DFT results

At the hybrid DFT (HSE06) level, monoclinic Co(VO)2(PO4)2 in No. 14 shows a theoretical bandgap energy of 3.37 eV. At the r²SCAN+rVV10 level, tetragonal RbAt2F in No. 123 shows a theoretical bandgap energy of 0.49 eV. At the hybrid DFT (HSE06) level, CuMn5S8 in F-43m shows a theoretical bandgap energy of 0.00 eV. At the hybrid DFT (HSE06) level, Ti4GeC3 in P63/mmc shows a theoretical bandgap energy of 0.00 eV. At the DFT (r2SCAN) level, Nb2Pt9Ag in P4/mmm shows a theoretical bandgap energy of 0.00 eV. At the hybrid DFT (HSE06) level, Ba4Au2AsP in P2/m shows a theoretical bandgap energy of 1.05 eV. At the r²SCAN+U+rVV10 level, rhombohedral Na2PbVCl6 in No. 146 shows a theoretical bandgap energy of 2.69 eV. According to DFT (r2SCAN), rhombohedral PtF3 in No. 148 has a theoretical bandgap energy of 1.22 eV. According to DFT (r2SCAN), Sc4FeIr in C2/c has a theoretical bandgap energy of 0.00 eV. According to hybrid DFT (HSE06), C6H10N4 in P21/c has a theoretical bandgap energy of 3.80 eV. At the DFT (r2SCAN) level, monoclinic CuAu6Zn2 in No. 12 shows a theoretical bandgap energy of 0.00 eV. According to hybrid DFT (HSE06), rhombohedral TlYCl6 in No. 148 has a theoretical bandgap energy of 3.25 eV.